According to DFT-LDA, Cd2Sn2SiO8 in C2/m (remark: doubtful: it includes the strain energy of another functional's geometry) has a formation energy from the elements of -1.84 eV per atom. At the PET-OMat-S (machine-learned potential) level, LaAgIn2Al in I-4m2 shows a formation energy from the elements of -0.33 eV per atom. At the vdW-DF-C09 level, Cr2Hf2C3 in R3m (remark: doubtful: it includes the strain energy of another functional's geometry) shows a formation energy from the elements of -0.45 eV per atom. At the LAK level, NbWS3Se in P3m1 (remark: doubtful: it includes the strain energy of another functional's geometry) shows a formation energy from the elements of -0.92 eV per atom. At the SCAN level, TiNbRu3Al3 in Pmm2 (remark: doubtful: it includes the strain energy of another functional's geometry) shows a formation energy from the elements of -0.48 eV per atom. According to OFR2, MoNi5 in P-62m has a formation energy from the elements of -0.04 eV per atom. At the MS1 level, Cs2BaCdAs2 in I4mm (remark: doubtful: it includes the strain energy of another functional's geometry) shows a formation energy from the elements of -0.61 eV per atom. According to r2SCAN meta-GGA, Cr2Ir3 in I4/mmm has a formation energy from the elements of -0.05 eV per atom. At the PET-OMat-S (machine-learned potential) level, Cd3Sn2S2Te3 in R3m shows a formation energy from the elements of -0.33 eV per atom. At the MACE-MPA-0 (machine-learned potential) level, ordered Hf0.5Zr0.5TiAs in Cmmm shows a formation energy from the elements of -0.94 eV per atom. At the GGA-PBEsol level, Na2LaReN4 in I-4 shows a formation energy from the elements of -0.64 eV per atom. At the MACE-MPA-0 (machine-learned potential) level, Mg2BiPO6 in Cmcm shows a formation energy from the elements of -2.46 eV per atom.